Task: estimate the r2SCAN+rVV10 result for PaLi2Cs2S4 (C2/m).
Answer: ΔE_hull 0.0 meV/atom, crystal binding energy relative to isolated atoms 4.39 eV atom⁻¹, theoretical density 4.49 g/cm3 and ΔEf with SOC -1.722 eV atom⁻¹

Q: What does DFT (r2SCAN) give for RuU3Cs2O12 (R-3m)?
A: The hole eff. mass (ab plane) is 2.7 m0 and the mh* along c is 33 m0.